Calculated properties

1. Rb2LiNbS4 in Fddd: r2SCAN + spin-orbit coupling valence spin splitting 0.00 meV, valence spin splitting coefficient α 0.00 eV Å, conduction spin splitting 0.00 meV, conduction spin splitting coefficient α 0.00 eV Å
2. Ag2 O2 Pb1 in C2/c: r2SCAN + spin-orbit coupling valence spin splitting 0.00 meV, valence spin splitting coefficient α 0.00 eV Å, conduction spin splitting 0.00 meV, conduction spin splitting coefficient α 0.00 eV Å
3. F6 In1 P1 in R-3m: r2SCAN + spin-orbit coupling valence spin splitting 0.00 meV, valence spin splitting coefficient α 0.00 eV Å, conduction spin splitting 0.00 meV, conduction spin splitting coefficient α 0.00 eV Å
4. K2SrTiO4 in Pmn21: r2SCAN + spin-orbit coupling valence spin splitting 0.00 meV, conduction spin splitting 0.00 meV
5. C18H24Cl2N4O2 in P-1: r2SCAN + spin-orbit coupling valence spin splitting 0.00 meV, valence spin splitting coefficient α 0.00 eV Å, conduction spin splitting 0.00 meV, conduction spin splitting coefficient α 0.00 eV Å
6. C10H21NO7Zn in P-1: r2SCAN + spin-orbit coupling valence spin splitting 0.00 meV, valence spin splitting coefficient α 0.00 eV Å, conduction spin splitting 0.00 meV, conduction spin splitting coefficient α 0.00 eV Å
7. Ba1 F4 Sn1 in Cmcm: r2SCAN + spin-orbit coupling valence spin splitting 0.00 meV, valence spin splitting coefficient α 0.00 eV Å, conduction spin splitting 0.00 meV, conduction spin splitting coefficient α 0.00 eV Å
8. Li2 O6 Pb1 Te1 in R3: r2SCAN + spin-orbit coupling valence spin splitting 1 meV, conduction spin splitting 0.00 meV